First-principles data

Task: estimate the HSE06 hybrid DFT result for the point defect Ir_Al in Al1 In1 P2 (P-4m2).
Answer: distance from the Ir atom to its nearest neighbour, P (charge +2) 2.27 Å, displacement of the Ir atom from the lattice site (charge +2) 0.00 Å, distance from the Ir atom to its nearest neighbour, P (charge +1) 2.29 Å, displacement of the Ir atom from the lattice site (charge +1) 0.11 Å, distance from the Ir atom to its nearest neighbour, P (charge 0) 2.30 Å and displacement of the Ir atom from the lattice site (charge 0) 0.24 Å